First-principles data

Na$_{8}$Tl$_{6}$Co$_{2}$O$_{9}$ (No. 147)
functional: r2SCAN meta-GGA
calculated lowest unoccupied minus highest occupied band energy on the Brillouin-zone sampling grid (can exceed the band gap, 0 if smaller than 0.1 eV): 0.00 eV